Simulation summary

When XeF2 (I4/mmm) is calculated with HSE06+BSE, the binding energy E_b of the lowest-energy direct exciton is 3.481 eV and the spectral position of the lowest-energy bright exciton is 2.783 eV.

When face-centered cubic Ar (at 2 GPa) is calculated with HSE06+BSE, the binding energy E_b of the lowest-energy direct exciton is 1.798 eV, the spectral position of the lowest-energy bright exciton is 8.807 eV and the refractive index at 589 nm including excitonic effects is 1.508. Experimentally, Ar (solid, Fm-3m) at ambient pressure has an exciton binding energy of 2.1 eV (Frenkel exciton, gap minus lowest exciton energy) and a refractive index of 1.29 (20 K).

When Ba₂GeO₄ (I4/mmm) is calculated with HSE06+BSE, the binding energy E_b of the lowest-energy direct exciton is 0.560 eV, the spectral position of the lowest-energy bright exciton is 4.007 eV, the absorption edge at α = 10 μm⁻¹ is 3.869 eV, the spectral reflectance at 589 nm is 12.89 % and the n(589 nm) is 2.120. When Ba2GeO4 (orthorhombic, Pnma) is measured, the refractive index is 1.83 (at 589 nm, least principal value).

We ran HSE06+BSE on CClN (I4mm) (at 1.5 GPa) and found that its binding energy E_b of the lowest-energy direct exciton is 2.947 eV, its spectral position of the lowest-energy bright exciton is 4.781 eV and its refractive index at 589 nm including excitonic effects is 1.729.

When HCl (I4mm) (at 1.5 GPa) is calculated with HSE06+BSE, the binding energy E_b of the lowest-energy direct exciton is 1.347 eV, the spectral position of the lowest-energy bright exciton is 5.380 eV and the refractive index at 589 nm including excitonic effects is 1.772.

When CdPb2O2Cl2 (C2/m) is calculated with HSE06+BSE, the binding energy E_b of the lowest-energy direct exciton is 0.399 eV, the spectral position of the lowest-energy bright exciton is 3.124 eV and the refractive index at 589 nm including excitonic effects is 2.364.

When C₇Cl₅N (Pc) is calculated with HSE06+BSE, the binding energy E_b of the lowest-energy direct exciton is 1.585 eV and the spectral position of the lowest-energy bright exciton is 2.690 eV.

When C4H4Br2 (P-1) (on the lattice of C4H4I2) is calculated with G0W0+BSE, the binding energy E_b of the lowest-energy direct exciton is 1.221 eV, the spectral position of the lowest-energy bright exciton is 4.822 eV and the refractive index at 589 nm including excitonic effects is 1.709.